First-principles data

crystal & symmetry & case & functional & remark & result & experiment \\
\hline
SrAl2Se4 & I422 & - & r2SCAN & - & mean atomic volume 27 Å³/atom & - \\
NaTl-type LiAl & - & - & r2SCAN & - & photon-energy span of the hyperbolic band 0.00 eV; C* (CIE L*C*h) 5; L* 84; a* value 2; CIE b* -4; lowest of the three principal plasma energies 2.61 eV & - \\
KCuZnTe2 & Cm, #8 & - & r²SCAN+rVV10 & - & net magnetization 0.0 μB per atom & - \\
KAg2SbS4 & I-42m, #121 & - & r²SCAN+rVV10 & - & maximum eigenvalue of the hole effective-mass tensor 0.99 m0; energy separation between the highest and second-highest valence bands at the VBM k-point 1.32 eV; smallest splitting between the lowest and next conduction bands near the conduction band minimum 2.02 eV; minimum splitting between the top two valence bands near the VBM 1.16 eV; abs(E_c↑ − E_c↓) 0.00 eV; absolute VBM offset between spin channels 0.00 eV & - \\
spinel CuRh2S4 & Fd-3m & - & phonons alone in r²SCAN, at 300 K & - & electron MFP at 300 K from r²SCAN 1.4 nm & - \\
Li15Mg6Cu15Sb4 & P-3m1, #164 & - & r2SCAN & - & ΔE_f -0.3 eV per atom & - \\
Zn(IO3)2 & P3 & - & r²SCAN+rVV10 & - & mean atomic volume 14 Å³/atom & - \\
Ca2CuH6 & I4/mmm, #139 & - & PBEsol & - & ω_ln 67.0 meV; defect-free London length λ_L 57 nm; clean-limit coherence length 153 nm; Fermi-surface variation of the superconducting energy gap Δ 65 %; electron–phonon coupling constant times mean square phonon energy 3785 meV² & - \\
CaPbHgO4 & P2/m, #10 & - & r2SCAN & - & mean atomic volume 14 Å³/atom & - \\
Li4TiS3Br2 & Imm2 & - & r²SCAN+rVV10 & - & ρ_calc 3.11 g/cm^3; formation energy ΔE_cp relative to the most competing phases 34 meV/atom; cohesive energy per atom 3.96 eV per atom & - \\
Li2CdPd2O4 & C2/m, #12 & - & r2SCAN & - & net magnetization 0.0 μB per atom & - \\
BaTeO3 & Pnma, #62 & - & r2SCAN & - & net magnetization 0.0 μB per atom & - \\
LaSBr & Pnma & - & r2SCAN & without LO-TO splitting & ω_max(Γ) 273 1/cm & - \\
HgWO4 & C2/c, #15 & - & r2SCAN & - & ρ_calc 9.08 g/cm^3; formation energy ΔE_cp relative to the most competing phases -29 meV/atom; cohesive energy per atom 5.00 eV per atom & density = 9.212 g/cm³ (monoclinic) \\
Na2CdPb & F-43m, #216 & - & PBE & - & ΔE_f -0.2 eV per atom & - \\
LaBiO2Cl2 & Pmma, #51 & - & r2SCAN & - & net magnetization 0.0 μB per atom & - \\
smirnite (Bi2O2(TeO3)) & - & - & r²SCAN+rVV10 & - & lowest optical phonon frequency at Γ 31 1/cm; ω_max(Γ) with LO–TO splitting 767 1/cm; minimum principal static dielectric constant ε_s,min 17.00 & - \\
Tl2ZrF6 & P-3m1, #164 & gap: HSE06, wavelength: 180, thickness: 500 & an independent-particle absorption spectrum (r²SCAN+rVV10, shifted to HSE06's gap) & - & V_d 38.9 & - \\
SrNi2 & P6/mmm, #191 & - & r2SCAN & - & ρ_calc 5.73 g/cm^3; formation energy ΔE_cp relative to the most competing phases 111 meV/atom; cohesive energy per atom 3.63 eV per atom; density of states at the Fermi level 0.71 per eV per atom & - \\
Li2LuYO4 & P4/mmm, #123 & - & r2SCAN & - & ΔE_f -2.9 eV per atom & - \\
CuNbTe2 & P21/m & - & r²SCAN+rVV10 & - & mean atomic volume 22 Å³/atom & - \\
K3ZnGa8 & I-4m2, #119 & - & PBEsol & - & ρ_calc 4.41 g/cm^3; density of states at the Fermi level 0.22 per eV per atom & - \\
Ag3AsI6 & R3 & - & at 0 K, r²SCAN+rVV10 & - & maximum clamped Pockels coefficient r^S 17.18 pm/V; highest clamped EO figure of merit n³r 269.5 pm/V; maximum clamped electro-optic figure of merit n³r/ε (ε along the field) 25.06 pm/V & - \\
KLiO & P4/nmm, #129 & - & HSE06 & - & calculated minimum direct band gap 5.10 eV & - \\